Task: estimate the GGA-PBEsol result for ZrTi2N3 (No. 164).
Answer: density of states within about 0.4 eV of the Fermi level 0.382 states/eV per atom

Task: estimate the r²SCAN result for zirconium substituting for niobium (Zr_Nb) in TiNbB2 (No. 38) (site fraction 1/7).
Answer: density of states within about 0.4 eV of the Fermi level 0.406 states/eV per atom

Task: estimate the r²SCAN result for a neutral Ti-on-Hf antisite in HfZrTiN3 (P3m1) (24-atom cell).
Answer: density of states within about 0.4 eV of the Fermi level 0.366 states/eV per atom

Task: estimate the GGA-PBEsol result for a neutral C vacancy (3-fold site) in TaSiC2 (P63mc) (32-atom cell).
Answer: density of states within about 0.4 eV of the Fermi level 0.341 states/eV per atom